Relaxed structures from a DFT study of interstitial O near the interface of amorphous Al2O3 on amorphous In3GaZn2O8

They can include metastable forms and reference structures, such as a clean host or a free molecule. Learned potentials proposed many of the starting structures, and made any amorphous part.

A periodic cell (Al52Ga10In30O159Zn20), relaxed in r2SCAN:
271
Lattice="11 0 0 0 11 0 0 0 26.1985" pbc="T T T"
In 8.2 3.589 0.24
O 0.166 10.256 0.232
O 7.567 9.579 0.282
O 5.505 7.149 0.456
In 2.543 3.695 0.686
O 9.302 5.109 1.024
Ga 5.7 5.292 0.998
Zn 4.105 0.2 1.059
Zn 7.492 0.499 1.109
O 5.991 3.262 1.083
In 9.426 9.209 1.088
In 10.989 6.369 1.224
In 3.475 7.481 1.163
O 1.361 8.015 1.174
O 3.833 5.222 1.433
O 8.99 2.161 1.591
Zn 10.914 2.317 1.578
O 3.397 1.97 1.891
O 3.345 9.646 1.855
Zn 1.379 9.913 1.959
O 5.907 0.265 2.279
O 9.388 7.53 2.369
O 1.238 3.442 2.451
O 0.807 0.734 2.611
O 8.792 10.6 2.593
O 6.529 5.698 2.686
Zn 8.459 5.701 2.671
In 5.363 2.242 2.774
O 3.928 7.232 3.222
Ga 2.256 1.71 3.396
Zn 4.085 5.201 3.434
Zn 8.835 2.723 3.461
O 0.535 6.461 3.467
Ga 10.28 0.054 3.619
O 0.175 9.406 3.639
In 4.157 9.427 3.754
O 7.14 1.996 3.961
O 9.412 4.482 3.971
Ga 10.171 7.702 4.081
O 4.709 3.572 4.216
O 6.104 8.958 4.167
In 7.188 10.735 4.17
O 3.442 0.396 4.279
In 0.612 4.393 4.258
Zn 2.229 7.087 4.272
In 6.39 6.901 4.531
O 10.003 1.558 4.587
O 2.589 5.274 4.816
O 1.764 2.572 4.975
O 8.511 7.143 4.974
O 2.839 8.652 5.273
Zn 1.1 9.493 5.387
O 8.855 10.203 5.522
In 6.276 2.901 5.653
O 6.833 5.016 5.658
O 10.822 8.044 5.868
Zn 4.228 0.545 6.035
O 6.282 0.504 5.974
In 8.936 4.99 6.035
In 3.071 3.91 6.229
O 0.076 4.859 6.244
O 5.145 6.963 6.245
In 9.153 1.083 6.471
Zn 1.177 1.578 6.562
O 4.476 2.405 6.623
O 8.104 2.969 6.748
In 8.866 8.411 6.817
O 1.126 10.645 6.879
Zn 0.363 6.55 7.075
In 3.852 8.238 7.152
Zn 5.843 5.504 7.299
O 10.601 2.006 7.531
O 9.338 6.424 7.635
O 4.259 10.299 7.587
O 2.098 2.844 7.785
O 1.752 7.744 7.889
O 7.156 8.745 7.958
In 6.397 10.761 7.983
O 4.146 4.752 8.063
Ga 0.917 9.462 8.241
O 8.337 0.545 8.355
In 3.98 2.555 8.717
O 10.155 9.15 8.788
O 5.935 1.717 8.901
In 7.769 2.775 8.855
O 6.809 4.829 8.892
In 0.366 3.019 9.138
Zn 8.623 5.594 9.239
O 4.365 8.029 9.24
O 9.428 3.851 9.71
Zn 2.259 7.502 9.836
In 6.563 8.166 9.902
O 1.802 9.644 9.857
In 3.942 10.104 9.871
O 3.255 1.067 10.001
In 4.813 5.212 10.042
In 9.264 0.057 10.14
O 6.067 10.209 10.164
Ga 10.144 8.044 10.342
O 10.849 1.325 10.383
O 1.844 3.742 10.405
O 8.491 7.196 10.394
O 0.51 6.89 10.616
Zn 1.498 0.441 10.685
O 4.63 3.254 10.715
Zn 5.952 1.614 10.907
O 7.954 1.652 10.86
O 3.199 6.315 11.058
O 6.013 6.495 11.141
O 9.848 9.512 11.51
Ga 3.009 2.766 11.589
In 9.222 2.925 11.871
In 1.429 5.31 11.851
O 3.733 9.527 12.007
Zn 7.873 6.378 12.133
O 2.109 1.306 12.331
In 4.494 7.47 12.303
O 10.852 3.973 12.408
O 7.941 4.519 12.575
O 5.302 1.23 12.671
O 6.253 8.57 12.661
Zn 5.519 10.344 12.791
O 2.916 4.099 12.862
O 10.029 1.391 13.307
Ga 9.926 8.961 13.292
O 8.705 7.56 13.477
Ga 0.848 1.438 13.623
O 0.632 8.376 13.717
In 2.466 9.458 13.654
O 0.893 5.667 13.988
O 3.411 7.511 14.012
Al 10.958 4.215 14.133
Ga 5.888 2.058 14.182
O 5.676 3.902 14.241
Al 7.531 4.212 14.268
O 7.704 2.406 14.429
Zn 3.839 4.504 14.396
In 7.136 8.499 14.57
O 6.363 10.454 14.647
O 1.327 10.944 14.586
O 0.94 2.892 14.745
O 9.419 9.916 14.814
Al 0.759 7.083 14.935
O 9.438 4.495 14.983
In 9.149 1.081 15.213
O 7.281 5.695 15.345
O 3.073 9.377 15.719
O 10.212 7.24 15.838
O 5.247 1.571 15.904
O 4.053 5.765 15.938
Al 8.978 5.954 15.932
Al 3.644 7.627 15.867
O 5.627 7.666 15.936
O 1.922 6.88 16.213
Al 6.154 0.064 16.265
O 3.003 3.541 16.314
Al 9.771 8.943 16.296
Al 1.828 10.517 16.287
Al 5.78 5.841 16.398
Al 1.231 2.659 16.509
O 8.083 8.452 16.609
O 10.398 2.075 16.698
O 7.837 0.393 16.771
Al 2.381 5.214 16.754
O 2.045 1.15 16.878
Al 4.543 2.862 16.944
O 0.289 9.689 16.944
O 0.654 4.328 17.085
O 5.749 4.164 17.226
O 5.506 9.843 17.349
Al 9.79 3.581 17.433
O 8.9 5.157 17.51
Al 6.535 8.277 17.475
O 8.057 2.875 17.816
O 3.873 7.757 17.886
O 6.632 6.391 17.975
Al 7.287 4.448 18.111
O 2.571 10.251 18.181
Al 7.914 1.22 18.332
Al 4.096 9.434 18.322
O 4.191 2.005 18.423
O 2.556 5.338 18.515
Al 2.524 1.135 18.708
Al 0.851 9.588 18.679
O 1.416 2.579 18.825
O 6.468 0.618 19.142
Al 1.117 4.375 19.126
Al 2.811 6.985 19.07
O 10.178 3.494 19.236
O 1.381 7.993 19.249
O 6.837 8.56 19.221
O 10.172 9.069 19.291
O 9.322 0.868 19.359
O 0.786 0.209 19.539
Al 10.872 1.853 19.544
O 0.037 5.741 19.525
Al 7.213 6.854 19.684
Al 5.049 1.524 19.923
O 7.542 4.686 19.874
Al 9.428 5.038 20.035
Al 10.678 7.432 19.96
O 4.524 9.542 20.045
O 8.916 6.811 20.077
Al 6.323 9.974 20.276
Al 9.447 10.332 20.252
O 3.31 0.93 20.409
O 3.526 6.749 20.674
O 5.87 2.857 20.904
O 1.819 4.254 20.939
O 6.003 6.341 20.887
O 7.94 10.188 21.061
O 0.398 1.893 21.303
Al 6.175 4.608 21.272
Al 0.932 0.19 21.404
O 5.57 0.397 21.37
Al 3.775 10.478 21.437
O 2.046 9.854 21.572
Al 2.918 5.435 21.667
O 0.137 7.429 21.678
O 10.393 10.412 21.719
O 9.798 4.667 21.751
Al 4.926 7.477 21.77
O 6.142 8.779 21.958
Al 6.399 1.728 22.227
Al 1.357 3.043 22.158
O 4.315 4.513 22.259
Al 1.7 8.156 22.426
Al 0.151 5.763 22.599
Al 7.554 9.519 22.638
O 8.093 2.175 22.673
O 3.564 8.354 22.663
O 7.193 4.796 22.799
O 1.915 6.306 22.811
Al 8.731 3.88 22.916
O 2.689 2.262 23.086
O 3.99 10.919 23.231
O 0.704 4.065 23.387
Al 10.459 10.015 23.417
O 0.898 0.382 23.541
Al 4.05 3.304 23.517
O 8.998 8.887 23.458
O 5.19 6.684 23.553
O 6.993 10.986 23.605
O 5.553 2.381 23.658
O 0.723 8.801 23.88
Al 2.591 0.642 23.958
O 10.128 5.967 24.032
Al 6.599 5.829 24.134
Al 8.243 1.219 24.198
Al 4.143 7.931 24.259
Al 5.345 10.782 24.355
O 9.679 0.306 24.528
Al 9.337 7.43 24.478
O 9.277 3.53 24.572
O 7.595 7.155 24.844
O 5.366 9.101 24.865
Al 10.964 4.113 24.974
Al 0.28 0.739 25.321
O 3.955 3.432 25.291
O 2.825 7.791 25.361
O 2.554 10.268 25.429
O 6.499 4.719 25.495
O 7.367 1.79 25.617
Al 5.588 2.55 25.573
Al 1.202 8.728 25.629
O 2.151 0.721 25.725
O 4.985 0.833 25.704
O 0.341 2.444 25.831
O 10.286 7.862 25.894
Al 6.591 8.281 25.86
O 0.993 4.987 26.161

A periodic cell (Al52Ga10In30O159Zn20), relaxed in r2SCAN:
271
Lattice="11 0 0 0 11 0 0 0 26.1985" pbc="T T T"
O 0.298 10.065 0.243
O 7.488 9.449 0.303
In 8.186 3.532 0.398
O 5.374 7.097 0.379
In 2.512 3.732 0.622
Zn 6.883 0.228 0.809
Zn 3.567 0.327 0.77
O 9.157 5.205 0.998
Ga 5.662 5.266 0.988
O 5.967 3.231 1.122
In 3.385 7.439 1.143
In 9.373 9.11 1.096
O 1.253 7.735 1.179
O 3.798 5.203 1.422
In 0.041 6.017 1.436
Zn 0.017 2.408 1.645
O 9.149 2.26 1.704
O 3.24 9.665 1.748
O 3.269 2.035 1.902
Zn 1.305 9.729 1.98
O 1 3.978 2.274
O 5.812 0.125 2.432
O 9.427 7.49 2.417
O 0.841 0.794 2.584
O 8.834 10.528 2.583
O 6.467 5.721 2.678
Zn 8.405 5.741 2.713
In 5.319 2.139 2.77
O 3.926 7.264 3.173
Zn 4.113 5.187 3.417
Ga 10.299 0.094 3.538
Ga 2.323 1.555 3.477
Zn 8.848 2.747 3.531
O 0.555 6.516 3.629
In 4.255 9.474 3.581
O 0.22 9.443 3.651
O 7.14 1.98 3.928
O 9.407 4.53 4.008
Ga 10.175 7.736 4.132
O 4.707 3.528 4.183
O 6.133 8.939 4.194
In 7.245 10.718 4.151
O 3.518 0.379 4.286
In 0.628 4.44 4.321
Zn 2.298 7.124 4.315
O 10.022 1.528 4.606
In 6.391 6.907 4.572
O 2.648 5.291 4.825
O 1.756 2.592 4.892
O 8.515 7.151 5.018
O 2.93 8.724 5.229
Zn 1.163 9.496 5.392
In 6.293 2.886 5.622
O 8.835 10.185 5.57
O 6.825 5.01 5.659
O 10.828 8.106 5.911
O 6.322 0.505 5.981
Zn 4.287 0.522 6.054
In 8.937 5.009 6.063
In 3.115 3.917 6.222
O 0.093 4.861 6.305
O 5.14 6.947 6.274
In 9.151 1.066 6.479
Zn 1.165 1.604 6.529
O 4.493 2.399 6.611
O 8.112 2.971 6.741
In 8.864 8.428 6.858
O 1.167 10.672 6.871
Zn 0.369 6.581 7.082
In 3.876 8.273 7.14
Zn 5.853 5.492 7.316
O 10.602 2.014 7.521
O 4.282 10.318 7.613
O 2.109 2.848 7.747
O 9.345 6.438 7.657
O 1.775 7.775 7.875
O 7.152 8.751 8.001
In 6.417 10.771 8.001
O 4.159 4.736 8.077
Ga 0.924 9.487 8.229
O 8.35 0.56 8.379
In 3.986 2.556 8.71
O 10.166 9.169 8.796
O 5.942 1.727 8.904
In 7.777 2.785 8.853
O 6.822 4.833 8.906
In 0.373 3.034 9.117
O 4.365 8.051 9.25
Zn 8.63 5.608 9.261
O 9.437 3.861 9.711
Zn 2.276 7.519 9.826
In 6.559 8.186 9.944
O 1.802 9.664 9.853
In 3.942 10.122 9.882
O 3.247 1.087 10.002
In 4.817 5.213 10.055
In 9.268 0.074 10.165
O 6.066 10.235 10.194
Ga 10.155 8.06 10.347
O 10.848 1.352 10.386
O 1.842 3.75 10.396
O 8.499 7.211 10.413
O 0.523 6.906 10.608
Zn 1.49 0.452 10.684
O 4.632 3.256 10.716
Zn 5.958 1.627 10.912
O 7.957 1.671 10.872
O 3.202 6.324 11.058
O 6.014 6.495 11.159
O 9.854 9.524 11.52
Ga 3.006 2.768 11.581
In 1.431 5.321 11.849
In 9.239 2.94 11.868
O 3.732 9.541 12.014
Zn 7.88 6.388 12.147
O 2.107 1.309 12.332
In 4.487 7.48 12.31
O 10.851 4 12.426
O 7.97 4.535 12.606
O 5.302 1.241 12.675
O 6.257 8.579 12.654
Zn 5.524 10.355 12.777
O 2.917 4.107 12.852
O 10.033 1.403 13.309
Ga 9.931 8.972 13.302
O 8.709 7.571 13.492
Ga 0.85 1.451 13.627
O 0.638 8.4 13.726
In 2.471 9.489 13.667
O 0.896 5.689 13.992
O 3.405 7.542 14.018
Ga 5.889 2.059 14.189
O 5.674 3.905 14.238
Al 10.967 4.235 14.152
Al 7.519 4.214 14.281
O 7.705 2.414 14.444
Zn 3.83 4.489 14.401
In 7.137 8.518 14.57
O 6.363 10.469 14.644
O 1.332 10.97 14.606
O 0.964 2.911 14.737
O 9.419 9.928 14.823
Al 0.766 7.105 14.941
O 9.468 4.486 15.064
In 9.151 1.084 15.215
O 7.29 5.699 15.35
O 3.074 9.399 15.737
O 10.22 7.262 15.848
O 5.246 1.576 15.911
O 4.049 5.785 15.926
Al 3.64 7.647 15.871
O 5.623 7.682 15.926
Al 8.978 5.986 15.951
O 1.925 6.904 16.221
Al 6.152 0.069 16.269
O 3.02 3.558 16.309
Al 9.773 8.963 16.311
Al 1.833 10.543 16.309
Al 5.773 5.859 16.386
Al 1.254 2.677 16.498
O 8.084 8.452 16.612
O 10.419 2.079 16.679
O 7.837 0.396 16.774
Al 2.397 5.238 16.752
O 2.07 1.178 16.895
Al 4.547 2.867 16.953
O 0.289 9.717 16.961
O 0.676 4.349 17.06
O 5.741 4.18 17.203
O 5.497 9.847 17.345
Al 9.784 3.6 17.355
O 8.901 5.186 17.534
Al 6.528 8.285 17.476
O 8.05 2.888 17.769
O 3.865 7.764 17.908
O 6.616 6.409 17.957
Al 7.274 4.458 18.08
O 2.57 10.28 18.197
Al 7.903 1.238 18.329
Al 4.087 9.446 18.326
O 4.22 2.036 18.45
O 2.56 5.357 18.517
Al 2.543 1.173 18.734
Al 0.854 9.628 18.703
O 1.44 2.618 18.841
O 6.465 0.602 19.139
Al 1.095 4.41 19.084
Al 2.798 6.999 19.099
O 10.189 3.518 19.153
O 6.812 8.563 19.224
O 1.379 8.026 19.268
O 10.168 9.105 19.3
O 9.313 0.898 19.353
Al 10.869 1.881 19.515
O 0.025 5.782 19.464
O 0.779 0.244 19.558
Al 7.192 6.854 19.681
O 7.523 4.721 19.826
Al 9.405 5.059 19.911
Al 10.663 7.459 19.936
Al 5.093 1.541 19.955
O 8.906 6.836 20.039
O 4.499 9.557 20.051
Al 6.301 9.978 20.272
Al 9.43 10.367 20.254
O 3.325 0.979 20.43
O 3.481 6.742 20.729
O 6.035 2.789 20.899
O 6 6.346 20.897
O 1.781 4.366 20.973
O 7.917 10.206 21.052
O 0.37 1.95 21.27
Al 6.231 4.573 21.258
O 5.558 0.388 21.399
Al 3.769 10.521 21.435
Al 0.892 0.247 21.455
O 2.027 9.899 21.55
O 9.767 4.635 21.601
Al 3.074 5.332 21.663
O 0.124 7.447 21.669
O 10.355 10.44 21.74
Al 4.922 7.477 21.799
O 6.102 8.812 21.975
Al 1.284 3.125 22.126
O 4.514 4.408 22.109
Al 6.505 1.677 22.282
Al 1.642 8.29 22.424
Al 10.935 5.747 22.515
Al 7.505 9.591 22.643
O 8.167 2.254 22.715
O 3.485 8.319 22.673
O 7.196 4.799 22.809
O 2.676 2.438 23.028
Al 8.81 4.043 22.986
O 1.58 6.434 23.039
O 0.47 4.049 23.341
O 3.925 10.942 23.271
O 0.925 0.478 23.438
O 2.766 5.655 23.399
Al 10.375 10.046 23.439
Al 4.103 3.368 23.493
O 8.921 8.916 23.473
O 7.004 0.073 23.598
O 5.191 6.709 23.552
O 5.541 2.329 23.677
O 9.659 5.889 23.752
Al 2.581 0.855 23.862
O 0.686 8.901 23.897
Al 6.557 5.789 24.132
Al 8.464 1.461 24.291
Al 4.06 7.901 24.265
Al 5.345 10.828 24.328
Al 9.17 7.399 24.426
O 9.77 0.312 24.624
O 9.276 3.343 24.654
O 5.287 9.128 24.841
O 7.486 7.131 24.869
Al 0.003 3.826 25
O 3.963 3.374 25.285
Al 0.486 0.593 25.379
O 2.728 7.975 25.38
O 2.303 0.564 25.542
O 6.444 4.641 25.481
Al 5.628 2.575 25.57
Al 0.941 8.407 25.639
O 7.39 1.78 25.676
O 5.13 0.761 25.837
O 10.196 7.771 25.797
Al 6.466 8.232 25.817
O 0.451 2.321 25.885
O 0.937 4.951 25.982

A periodic cell (Al52Ga10In30O159Zn20, charge -1, net moment 1 μB), relaxed in r2SCAN:
271
Lattice="11 0 0 0 11 0 0 0 26.1985" pbc="T T T"
O 0.878 4.885 0.008
O 7.552 9.513 0.233
O 0.281 10.193 0.218
In 8.237 3.526 0.322
O 5.641 7.136 0.623
Zn 3.539 0.317 0.729
In 2.587 3.774 0.685
Zn 6.833 0.229 0.799
O 9.113 5.242 1.003
O 6.045 3.196 1.127
Ga 5.744 5.27 1.051
In 3.499 7.482 1.081
O 1.343 7.838 1.101
In 9.387 9.254 1.13
In 10.908 6.306 1.255
O 3.914 5.151 1.518
Zn 0.045 2.352 1.552
O 9.178 2.297 1.681
O 3.401 1.989 1.845
O 3.302 9.689 1.758
Zn 1.372 9.791 1.971
O 9.4 7.559 2.406
O 5.875 0.111 2.467
O 1.326 3.482 2.486
O 0.883 0.742 2.579
O 8.867 10.592 2.639
In 5.345 2.134 2.787
O 6.503 5.628 2.805
Zn 8.432 5.714 2.75
O 3.954 7.301 3.147
Ga 2.296 1.752 3.389
Zn 8.881 2.727 3.509
Zn 4.169 5.203 3.465
O 0.564 6.481 3.501
Ga 10.37 0.102 3.568
O 0.24 9.417 3.636
In 4.281 9.535 3.587
O 7.171 1.996 3.947
O 9.458 4.507 4.004
Ga 10.207 7.72 4.103
O 3.514 0.466 4.245
O 4.708 3.512 4.231
Zn 2.311 7.133 4.214
In 7.272 10.727 4.171
In 0.663 4.433 4.282
O 6.139 8.96 4.265
O 10.062 1.536 4.626
In 6.405 6.918 4.58
O 2.657 5.323 4.836
O 1.789 2.591 4.983
O 8.546 7.132 5.004
O 2.944 8.718 5.207
Zn 1.186 9.489 5.372
In 6.317 2.892 5.637
O 8.863 10.179 5.594
O 6.859 5.009 5.699
O 10.864 8.071 5.88
O 6.336 0.523 5.985
Zn 4.28 0.55 6.01
In 8.969 5.001 6.053
In 3.131 3.897 6.2
O 0.114 4.854 6.28
O 5.162 6.942 6.288
In 9.178 1.065 6.486
Zn 1.201 1.581 6.553
O 4.523 2.402 6.647
O 8.151 2.965 6.756
In 8.89 8.412 6.84
O 1.193 10.646 6.865
Zn 0.409 6.562 7.061
In 3.883 8.28 7.107
Zn 5.862 5.483 7.327
O 10.64 1.929 7.581
O 4.289 10.328 7.591
O 9.377 6.436 7.656
O 2.123 2.86 7.773
O 1.789 7.765 7.874
O 7.175 8.751 7.986
In 6.42 10.771 7.984
O 4.173 4.74 8.097
Ga 0.942 9.475 8.225
O 8.35 0.554 8.379
In 3.997 2.563 8.72
O 10.182 9.166 8.795
O 5.952 1.72 8.922
In 7.788 2.774 8.857
O 6.842 4.822 8.924
In 0.398 3.026 9.126
Zn 8.652 5.599 9.248
O 4.365 8.054 9.234
O 9.458 3.852 9.706
Zn 2.305 7.501 9.811
In 6.569 8.178 9.912
O 1.811 9.666 9.852
In 3.949 10.123 9.859
O 3.256 1.089 10.018
In 9.292 0.067 10.145
In 4.844 5.202 10.062
O 6.068 10.22 10.186
Ga 10.172 8.05 10.339
O 10.853 1.359 10.431
O 1.862 3.742 10.411
O 8.517 7.204 10.404
O 0.548 6.905 10.612
Zn 1.498 0.447 10.693
O 4.65 3.252 10.737
Zn 5.973 1.623 10.918
O 7.971 1.654 10.874
O 3.222 6.313 11.061
O 6.03 6.507 11.151
O 9.868 9.516 11.514
Ga 3.022 2.753 11.59
In 1.448 5.314 11.849
In 9.261 2.925 11.851
O 3.733 9.537 12.006
Zn 7.892 6.373 12.13
O 2.116 1.3 12.348
In 4.499 7.485 12.299
O 10.869 3.988 12.414
O 7.959 4.513 12.571
O 5.301 1.24 12.679
O 6.256 8.584 12.662
Zn 5.522 10.356 12.774
O 2.916 4.088 12.867
O 10.032 1.404 13.323
Ga 9.927 8.964 13.293
O 8.706 7.562 13.48
Ga 0.851 1.443 13.635
O 0.631 8.381 13.721
In 2.466 9.469 13.65
O 0.905 5.671 13.995
O 3.412 7.521 14.007
Al 10.968 4.22 14.139
Ga 5.885 2.063 14.192
O 5.68 3.908 14.23
Al 7.537 4.211 14.261
Zn 3.843 4.503 14.393
O 7.698 2.409 14.454
In 7.136 8.511 14.568
O 6.364 10.467 14.642
O 1.318 10.942 14.592
O 0.943 2.896 14.759
O 9.41 9.916 14.816
Al 0.756 7.089 14.936
O 9.441 4.5 14.981
In 9.144 1.081 15.221
O 7.278 5.693 15.339
O 3.073 9.384 15.716
O 10.208 7.242 15.841
O 5.236 1.575 15.914
O 4.048 5.767 15.927
Al 8.973 5.956 15.929
Al 3.642 7.632 15.86
O 5.624 7.667 15.926
O 1.921 6.89 16.21
Al 6.147 0.069 16.261
O 2.998 3.544 16.326
Al 9.764 8.944 16.3
Al 1.823 10.518 16.291
Al 5.775 5.84 16.39
Al 1.229 2.661 16.528
O 8.076 8.45 16.606
O 10.392 2.075 16.702
Al 2.377 5.222 16.745
O 7.826 0.391 16.779
O 2.046 1.15 16.878
O 0.281 9.694 16.941
Al 4.527 2.856 16.966
O 0.644 4.339 17.077
O 5.733 4.164 17.224
O 5.498 9.846 17.336
Al 9.773 3.579 17.427
O 8.884 5.153 17.502
Al 6.524 8.278 17.468
O 8.039 2.871 17.806
O 3.87 7.761 17.875
O 6.619 6.392 17.966
Al 7.272 4.446 18.107
O 2.557 10.247 18.172
Al 7.889 1.222 18.34
Al 4.087 9.441 18.308
O 4.174 2.002 18.448
O 2.547 5.349 18.502
Al 2.501 1.126 18.725
Al 0.841 9.591 18.682
O 1.401 2.586 18.801
Al 1.103 4.387 19.105
Al 2.807 6.993 19.065
O 6.446 0.623 19.159
O 10.16 3.49 19.223
O 1.362 7.985 19.22
O 6.822 8.565 19.21
O 9.306 0.866 19.349
O 10.153 9.072 19.274
O 0.781 0.216 19.532
Al 10.857 1.849 19.531
O 0.009 5.739 19.5
Al 7.19 6.86 19.679
O 7.525 4.672 19.866
Al 10.659 7.43 19.938
Al 5.024 1.518 19.958
Al 9.407 5.034 20.025
O 4.503 9.572 20.02
O 8.895 6.807 20.057
Al 9.421 10.329 20.24
Al 6.294 9.968 20.278
O 3.279 0.923 20.436
O 3.525 6.756 20.661
O 5.862 2.843 20.933
O 1.81 4.278 20.904
O 5.999 6.342 20.884
O 7.916 10.196 21.055
O 0.382 1.904 21.278
Al 6.162 4.605 21.273
Al 0.924 0.192 21.432
O 5.537 0.391 21.401
O 2.025 9.816 21.528
Al 3.751 10.444 21.451
O 0.111 7.436 21.649
O 9.779 4.655 21.735
Al 2.905 5.453 21.653
O 10.371 10.413 21.698
Al 4.929 7.453 21.831
O 6.099 8.808 21.918
Al 1.33 3.078 22.109
O 4.323 4.551 22.247
Al 6.401 1.706 22.261
Al 1.675 8.158 22.412
Al 0.112 5.773 22.588
Al 7.506 9.527 22.629
O 8.104 2.151 22.691
O 3.529 8.309 22.683
O 7.177 4.761 22.795
O 1.87 6.299 22.783
Al 8.724 3.873 22.924
O 2.72 2.364 22.988
O 3.943 10.894 23.287
O 0.952 0.39 23.422
O 0.665 4.051 23.371
O 8.934 8.881 23.442
Al 10.405 9.992 23.385
Al 4.076 3.357 23.519
O 5.238 6.713 23.516
O 6.983 10.987 23.619
O 5.541 2.369 23.678
Al 2.598 0.815 23.866
O 0.633 8.781 23.859
O 10.085 6 23.987
Al 6.565 5.777 24.137
Al 8.302 1.204 24.222
Al 4.015 7.862 24.335
Al 5.329 10.711 24.368
O 9.749 0.271 24.525
Al 9.284 7.427 24.461
O 9.249 3.528 24.585
O 7.582 7.08 24.84
O 5.378 9.025 24.847
Al 10.963 3.98 24.972
Al 0.439 0.678 25.306
O 3.952 3.37 25.296
O 3.292 6.594 25.375
O 2.771 8.741 25.357
O 2.263 0.725 25.548
O 6.427 4.632 25.484
O 7.405 1.763 25.632
Al 5.635 2.591 25.58
Al 0.988 8.614 25.639
O 5.139 0.735 25.813
O 0.286 2.37 25.79
Al 6.585 8.193 25.834
O 10.204 7.89 25.896
